First-principles data

β-Si3N4(0001) with 6.0 NH2 and 6.0 NH per nm², band of the antisymmetric deformation of CH3 bonded to Si (2 modes per cell) at the reacting site after the step N-H* + SiMe2(NMe2)2 → N-SiMe(NMe2)2* + CH4, 1.5 nm² cell
functional: DFT (PBEsol)
remark: not checked against measurements; the product may have lower forms
IR intensity per cell with the field normal to the surface: 2.0 km/mol